formula  symmetry  theory  result  measured
Sc3MoO6  R-3, #148  r²SCAN+U  density ρ 4.50 g/cm^3; energy above the convex hull of competing phases 18 meV per atom  -
Zr3Fe4Si4  Immm, #71  r²SCAN+rVV10  density ρ 6.29 g/cm^3; energy above the convex hull of competing phases 17 meV per atom; cohesive energy (E_coh) 5.81 eV atom⁻¹; DOS at E_F 0.48 per eV per atom  -
Y2ReC2  Pnma  r2SCAN meta-GGA  density ρ 7.75 g/cm^3; energy above the convex hull of competing phases -52 meV per atom; cohesive energy (E_coh) 6.75 eV atom⁻¹; DOS at E_F 0.38 per eV per atom  -
LuRhIn  Pnma, #62  r2SCAN meta-GGA  density ρ 10.73 g/cm^3; energy above the convex hull of competing phases 7 meV per atom; cohesive energy (E_coh) 4.87 eV atom⁻¹; DOS at E_F 0.44 per eV per atom  -
KNa2P3O9  P-1, #2  r2SCAN meta-GGA  density ρ 2.69 g/cm^3; energy above the convex hull of competing phases 1 meV per atom; cohesive energy (E_coh) 5.00 eV atom⁻¹  -
Nb2Te3  C2/m  r2SCAN meta-GGA  density ρ 6.96 g/cm^3; energy above the convex hull of competing phases 28 meV per atom; cohesive energy (E_coh) 4.46 eV atom⁻¹; DOS at E_F 0.41 per eV per atom  -
Ag2GeS3  Cmc21, #36  r2SCAN meta-GGA  density ρ 4.76 g/cm^3; energy above the convex hull of competing phases 5 meV per atom; cohesive energy (E_coh) 3.36 eV atom⁻¹  density = 4.828 g/cm³ (orthorhombic, calculated from lattice parameters, X-ray)
Ag8Zn2In  C2/m, #12  r2SCAN meta-GGA  density ρ 9.78 g/cm^3; energy above the convex hull of competing phases 14 meV per atom; cohesive energy (E_coh) 2.59 eV atom⁻¹; DOS at E_F 0.25 per eV per atom  -
Sr5Nb8O24  Pm-3m, #221  r2SCAN meta-GGA  density ρ 5.17 g/cm^3; energy above the convex hull of competing phases 26 meV per atom; cohesive energy (E_coh) 6.58 eV atom⁻¹; DOS at E_F 0.17 per eV per atom  -
Zr3CN2  P-3m1, #164  r2SCAN meta-GGA  density ρ 7.00 g/cm^3; energy above the convex hull of competing phases 14 meV per atom; cohesive energy (E_coh) 7.37 eV atom⁻¹; DOS at E_F 0.30 per eV per atom  -
Ti3Re2Sn  P4/mmm  r2SCAN meta-GGA  density ρ 10.86 g/cm^3; energy above the convex hull of competing phases 1 meV per atom; cohesive energy (E_coh) 5.77 eV atom⁻¹; DOS at E_F 0.23 per eV per atom  -
Pd5Zn2As  Pbam, #55  r2SCAN meta-GGA  density ρ 10.47 g/cm^3; energy above the convex hull of competing phases 0 meV per atom; cohesive energy (E_coh) 3.77 eV atom⁻¹; DOS at E_F 0.34 per eV per atom  -
Ba3RuO6  P21/c, #14  r²SCAN+rVV10  density ρ 6.15 g/cm^3; energy above the convex hull of competing phases 65 meV per atom; cohesive energy (E_coh) 5.37 eV atom⁻¹  -
Ag16GaB15Se32  I-4, #82  r²SCANh  density ρ 6.02 g/cm^3; energy above the convex hull of competing phases 48 meV per atom  -
Er2SiI2  R-3m, #166  HSE06+D3  density ρ 6.86 g/cm^3; energy above the convex hull of competing phases -23 meV per atom  -
La5Sb4Te  Immm, #71  r²SCAN+rVV10  density ρ 6.28 g/cm^3; energy above the convex hull of competing phases 3 meV per atom; cohesive energy (E_coh) 5.10 eV atom⁻¹; DOS at E_F 0.27 per eV per atom  -